Computed values

Crystal & Case & Method & Remark & 298 K enthalpy referenced to the isolated reactants [kJ/mol] \\
\hline
reactant complex of the gas-phase reaction Si(CH3)3(N(CH3)2) + SiH3OH → Si(CH3)3(OSiH3) + HN(CH3)2 & singlet; second reactant: a molecular model of a lone silanol, in its smallest model; surface modeled: silica & r²SCAN-D4//ωB97X-D3(BJ) & not checked against measurements & -40.2 \\
the reactant complex of the gas-phase protolysis TaF5 + H2O2 → Ta(OOH)F4 + HF & singlet & PW6B95-D3(BJ)//ωB97X-D3(BJ) & not checked against measurements & -75.7 \\
the reactant complex of the gas-phase reaction HF + Si(OCH3)(OSiH3)3 → Si(OH)(OSiH3)3 + CH3F & singlet; second reactant: a molecular model of a methoxy group; surface modeled: silica & PBE0-D3(BJ)//ωB97X-D3(BJ) & not checked against measurements & -34.9 \\
post-reaction complex of the ligand exchange InF3 + Al(C2H5)3 → In(C2H5)F2 + Al(C2H5)2F in the gas phase & singlet spin state & PBE0-D3(BJ)//ωB97X-D3(BJ) & not checked against measurements & -360.9 \\
pre-reaction complex of the gas-phase protolysis NbF5 + (CH3)3CNH2 → Nb((CH3)3CNH)F4 + HF & singlet spin state & PBE0-D3(BJ)//ωB97X-D3(BJ) & not checked against measurements & -125.2 \\
reactant complex of the gas-phase abstraction Ir(MeCp)(chd) + H → Ir(cyclo[CH2CHCHCHCHCH])(MeCp) + H2 & doublet; chd: 1,3-cyclohexadiene & ωB97M-V//ωB97X-D3(BJ) & not checked against measurements & -111.4 \\
an intermediate of the gas-phase addition WO2Cl2 + NH3 → W(NH2O)(OH)Cl2 & singlet, whose only reacting bonds are the old H-N and the new N-O & ωB97M-V//ωB97X-D3(BJ) & not checked against measurements; strong spin-orbit coupling is left out & 353.0 \\
the reactant complex of the gas-phase reaction SiCl3(CH2CH2CH3) + Si(OOH)(OSiH3)3 → Si(OSiH3)3(OOSiCl2(CH2CH2CH3)) + HCl & singlet; second reactant: a molecular model of a hydroperoxide; surface modeled: silica & ωB97M-V//ωB97X-D3(BJ) & not checked against measurements & -26.0 \\
reactant complex of the gas-phase reaction HfCpCl3 + SiH3OH → Hf(OSiH3)Cl3 + CpH & singlet; second reactant: a molecular model of a lone silanol, in its smallest model; surface modeled: silica & ωB97M-V//ωB97X-D3(BJ) & not checked against measurements & -48.3 \\
the reactant complex of the gas-phase protolysis IrF6 + N2H4 → Ir(NH2NH)F5 + HF & quartet & r²SCAN-D4//ωB97X-D3(BJ) & not checked against measurements; strong spin-orbit coupling is left out & -161.7 \\
product complex of the gas-phase reaction Hf(N(CH3)2)3Cp + Si(OH)(NH2)3 → Hf(OSi(NH2)3)(N(CH3)2)2Cp + HN(CH3)2 & singlet; second reactant: a molecular model of a silanol on nitride; surface modeled: silicon nitride & PBE0-D3(BJ)//ωB97X-D3(BJ) & not checked against measurements & -139.4 \\
reactant adduct in the vapor-phase ligand-exchange step AlH(CH3)2 + SiH2I2 → AlH(CH3)I + SiH2ICH3 & singlet spin state & PW6B95-D3(BJ)//ωB97X-D3(BJ) & not checked against measurements & -31.8 \\